Calculated properties

According to RPBE on rescaled rev-vdW-DF2 geometries, the Al-terminated Al3Ti(110) surface with one Al atom at 4.0 Å depth replaced by Sb (remark: the same calculation in rev-vdW-DF2 missed its lab check on pure metals) has an E_form(Sb_Al) with respect to SbH3(g) − 3/2 H2(g) and solid Al of -0.39 eV.
According to r2SCAN+rVV10 on rescaled rev-vdW-DF2 geometries, the CoSi(100) slab with one C atom substituted at the Co site 0.9 Å below its Co/Si-terminated surface (relaxed C position: off-site) (remark: the same calculation in rev-vdW-DF2 missed its lab check on pure metals; the slab may have a lower magnetic state; the clean slab may be magnetic) has a substitutional formation energy (C from CH4(g) − 2 H2(g), Co to ferromagnetic solid Co) of 4.09 eV.
At the rev-vdW-DF2 level, N substituting for one Si atom at a depth of 0.5 Å in Si-terminated tetragonal MoSi2(112) (relaxed N position: off-site) (remark: this method missed its lab check on pure metals; metastable, as a structure with a displaced host atom lies over 1 eV lower) shows an E_form(N_Si) with respect to NH3(g) − 3/2 H2(g) and solid Si of 2.04 eV and a seg. energy (ref. like site at depth 4.4 Å, negative favors this site) of -1.77 eV.
At the rev-vdW-DF2 level, Ga occupying a single Si vacancy 3.1 Å below the δ-Ni2Si(100) surface with Ni termination (shortest axis b, longest axis c) (remark: this method missed its lab check on pure metals; the clean slab may be magnetic) shows an E_form(Ga_Si) with respect to GaH3(g) − 3/2 H2(g) and solid Si of -0.84 eV.
According to RPBE on rescaled rev-vdW-DF2 geometries, Sn-substituted IrAl(110) (one Al replaced in the terminating Al/Ir plane) (remark: the same calculation in rev-vdW-DF2 missed its lab check on pure metals) has a formation energy of substitutional Sn on the Al site (relative to bulk solid α-Sn and Al) of 0.25 eV and a seg. energy (ref. like site at depth 4.4 Å, negative favors this site) of -2.65 eV.
According to RPBE on rescaled rev-vdW-DF2 geometries, Ge in place of one Ni atom in the top plane of the ferromagnetic Ni(111) surface (remark: the same calculation in rev-vdW-DF2 missed its lab check on pure metals) has an E_sub (Ge from Ge(s), Ni to FM Ni(s)) of -1.45 eV and a seg. energy (ref. like site at depth 4.0 Å, negative favors this site) of -0.72 eV.
According to r2SCAN+rVV10 on rescaled rev-vdW-DF2 geometries, stepped Mo(321) with one Mo atom at a depth of 4.0 Å replaced by Cl (remark: the same calculation in rev-vdW-DF2 missed its lab check on pure metals) has a Cl_Mo defect formation energy with chemical potentials fixed by gas-phase HCl minus ½ H2 for Cl and the elemental solid for Mo of 4.09 eV.
At the r2SCAN+rVV10 on rescaled rev-vdW-DF2 geometries level, stepped Ru(10-15) with one Ru atom at a depth of 3.9 Å replaced by Br (remark: the same calculation in rev-vdW-DF2 missed its lab check on pure metals) shows a Br_Ru defect formation energy with chemical potentials fixed by gas-phase HBr minus ½ H2 for Br and the elemental solid for Ru of 4.48 eV.
According to r²SCAN, Mo on Ti's site in amorphous Ru50Ti50 (mean over sites) (remark: not checked against measurements; a learned potential made the glass; only 1 site gave a value) has an energy of substitution with Mo and Ti chemical potentials taken from the bulk elements of 1.17 eV.
At the PBEsol on r2SCAN geometries level, W_Ti in a-TiSi (arithmetic mean over sites) (remark: not checked against measurements; a learned potential made the glass) shows an energy of substitution with W and Ti chemical potentials taken from the bulk elements of 1.20 eV.
At the BEEF-vdW on rescaled rev-vdW-DF2 geometries level, the Si-terminated TaSi2(10-12) surface with one Si atom at 4.2 Å depth replaced by C (remark: the same calculation in rev-vdW-DF2 missed its lab check on pure metals) shows a substitution energy E_subst with CH4 gas minus 2 H2 as the C source and solid Si as the Si sink of 4.31 eV.
According to rev-vdW-DF2, Ge substituting for one Si atom in the outermost atomic layer of Si-terminated Mo3Si(110) (remark: this method missed its lab check on pure metals) has a ΔE_sub (Ge from Ge(s), Si to Si(s)) of -0.05 eV and a seg. energy (ref. like site at depth 3.2 Å, negative favors this site) of -0.69 eV.